Calculated properties

Crystal; System; Method; Remark; Result
HCl/Ge(100) at a coverage of 3.1 HCl per nm² (starting from the clean p(2×2) buckled-dimer surface); recoil ejection of H from the surface, H knocked outward at 0° to the surface normal, starting 0.52 Å below the highest atom, 1 H-Ge bond to the substrate, 1.28 nm² supercell at 0 K; r2SCAN+rVV10 on r2SCAN geometries; the same calculation in r2SCAN missed its lab check on differences between elements' cohesive energies; frozen-geometry removal energy E_rem of neutral H 3.18 eV
initially clean a-HfO2 carrying 5.0 HBr per square nanometre; recoil ejection of H2O from the surface, COM kick to H2O along the outward normal, 1 O-Hf bond to slab, group's O at depth 3.60 Å from topmost atom, A_cell = 1.19 nm², T = 0 K; r2SCAN+rVV10 on r2SCAN geometries; "not checked against measurements; a learned potential made the glass"; frozen-fragment dissociation energy for loss of neutral H2O 1.78 eV